Simulation summary

We ran RPBE//rev-vdW-DF2 on CuH adsorbate on Al/Cu-terminated η2-CuAl(001) slab (axes b < c < a) (remark: the same calculation in rev-vdW-DF2 missed its lab check) and found that its formation energy (against Cu(s) and H2(g)) is -0.18 eV.
When Al on Ga's site next to Mg on Ga's site in wurtzite GaN [P63mc] (charge -1, atom: N with 1 Al at 1.85 Å, 2 Ga at 1.91 to 1.92 Å and 1 Mg at 2.04 Å, 1.9 Å from the defect) is calculated with PBEsol ΔSCF on r2SCAN geometries (remark: such values missed their lab check), the core-level N 1s binding-energy shift (relative to the perfect crystal) is -1.13 eV.
When B transport along the coincidence interface of Ru(0001) with TiN(111), N-terminated (surface cell ratio 16:13, misorientation 13.9°, ε1 = 0.3% and ε2 = 0.3% in TiN) is calculated with PBEsol (remark: the same calculation in r2SCAN missed its lab check; an idealized interface), the activation energy including any defect formation (along [2-1-10]) is 1.96 eV, the activation energy including any defect formation (along [01-10]) is 1.96 eV, the activation energy in the easiest direction minus the bulk's is 0.15 eV and the activation energy in the easiest direction minus the bulk's, plus the segregation energy is -1.01 eV.
We ran r2SCAN on indium-site mercury (Hg_{In}) in zinc-blende InP (charge state -1) (remark: such values missed their lab check, which had only other elements; one k-point can split like atoms by about 0.3 eV) and found that its initial-state P 2p binding-energy shift from the perfect crystal (mean over 4 atoms 2.5 Å from the defect's centre) is -0.39 eV and its initial-state In 3d binding-energy shift from the perfect crystal (mean over 11 atoms 4.2 Å from the defect's centre) is -0.30 eV.